Calculated properties

formula & space group & functional & result \\
\hline
Ta$_5$NbCN$_2$ & P1, #1 & DFT (r2SCAN) & near-Fermi-level density of states (DOS, window half-width ≈ 0.4 eV) 0.297 states/eV per atom; energy of mixing ΔE$_{mix}$ (reference states: Ta$_5$NbN$_3$ and Ta$_5$NbC$_3$, both in space group Cm) -26.86 meV per atom \\
ordered Hf$_{0.75}$Ti$_{0.25}$N & I4/mmm, #139 & SCAN & near-Fermi-level density of states (DOS, window half-width ≈ 0.4 eV) 0.363 states/eV per atom \\